First-principles data

With r2SCAN+rVV10, we obtain for calcium lanthanum indium nitride (Ca$_{2}$LaInN) (No. 123) a modulus of rigidity of 38.8 GPa, a Young's modulus E of 95.8 GPa, a Poisson's ratio (μ) of 0.23, a density ρ of 4.67 g/cm^3, a bulk modulus (K) of 59.3 GPa and a universal elastic anisotropy index of 0.16. Calculations on SbF$_{3}$ (antimony(III) fluoride) (No. 62) with r2SCAN+rVV10 yield a modulus of rigidity of 13.2 GPa, a Young's modulus E of 33.0 GPa, a Poisson's ratio (μ) of 0.25, a density ρ of 4.87 g/cm^3, a bulk modulus (K) of 20.7 GPa and a universal elastic anisotropy index of 0.39. Measurements on SbF3 (orthorhombic, Ama2) find a density of 4.379 g/cm³ (294 K). With r2SCAN+U, we obtain for Ni$_{3}$Se$_{4}$O$_{10}$Cl$_{2}$ (No. 12) a modulus of rigidity of 29.0 GPa, a Young's modulus E of 72.8 GPa, a Poisson's ratio (μ) of 0.25, a density ρ of 4.32 g/cm^3, a bulk modulus (K) of 46.1 GPa and a universal elastic anisotropy index of 0.66. Calculations on silver fluoride (Ag$_{3}$F$_{8}$) (No. 14) with r²SCAN yield a modulus of rigidity of 12.2 GPa, a Young's modulus E of 32.1 GPa, a Poisson's ratio (μ) of 0.31, a density ρ of 5.28 g/cm^3, a bulk modulus (K) of 26.7 GPa and a universal elastic anisotropy index of 2.7. Calculations on the Ca-Fe-Sn compound Ca$_{2}$FeSn$_{2}$ (No. 12) with r²SCAN yield a modulus of rigidity of 33.8 GPa, a Young's modulus E of 83.0 GPa, a Poisson's ratio (μ) of 0.23, a density ρ of 4.78 g/cm^3, a bulk modulus (K) of 50.3 GPa and a universal elastic anisotropy index of 0.06. With r²SCAN, we obtain for yttrium gallium germanide (Y$_{2}$GaGe) (No. 38) a modulus of rigidity of 59.4 GPa, a Young's modulus E of 143 GPa, a Poisson's ratio (μ) of 0.20, a density ρ of 5.73 g/cm^3, a bulk modulus (K) of 80.0 GPa and a universal elastic anisotropy index of 0.29. Calculations on Tb3ONSe2 (C2/m) with r²SCAN yield a modulus of rigidity of 45.6 GPa, a Young's modulus E of 115 GPa, a Poisson's ratio (μ) of 0.26, a density ρ of 7.52 g/cm^3, a bulk modulus (K) of 76.2 GPa and a universal elastic anisotropy index of 0.81. Calculations on lanthanum yttrium cobalt boride (LaYCo$_{4}$B$_{4}$) (No. 123) with r²SCAN yield a modulus of rigidity of 98.3 GPa, a Young's modulus E of 241 GPa, a Poisson's ratio (μ) of 0.23, a density ρ of 6.75 g/cm^3, a bulk modulus (K) of 143 GPa and a universal elastic anisotropy index of 0.43. Calculations on the Mn-Pt compound MnPt$_{8}$ (No. 71) with r²SCAN yield a modulus of rigidity of 78.5 GPa, a Young's modulus E of 213 GPa, a Poisson's ratio (μ) of 0.36, a density ρ of 19.7 g/cm^3, a bulk modulus (K) of 251 GPa and a universal elastic anisotropy index of 0.35. Calculations on the Mg-Ti-Ru-Rh compound MgTiRuRh (No. 216) with r²SCAN yield a modulus of rigidity of 80.3 GPa, a Young's modulus E of 210 GPa, a Poisson's ratio (μ) of 0.31, a density ρ of 7.92 g/cm^3, a bulk modulus (K) of 180 GPa and a universal elastic anisotropy index of 0.05. With r²SCAN, we obtain for the Sc-Zr-Ga compound ScZrGa (No. 69) a modulus of rigidity of 40.4 GPa, a Young's modulus E of 105 GPa, a Poisson's ratio (μ) of 0.30, a density ρ of 5.50 g/cm^3, a bulk modulus (K) of 89.1 GPa and a universal elastic anisotropy index of 2.0. With r²SCAN, we obtain for the Sr-Ag compound SrAg$_{2}$ (No. 74) a modulus of rigidity of 18.8 GPa, a Young's modulus E of 49.6 GPa, a Poisson's ratio (μ) of 0.32, a density ρ of 6.58 g/cm^3, a bulk modulus (K) of 45.5 GPa and a universal elastic anisotropy index of 0.30.